Calculated properties

crystal, space group, functional, remark, energy of formation [eV per atom]
VTa2CN2, Pm, LDA, doubtful: it includes the strain energy of another functional's geometry, -1.00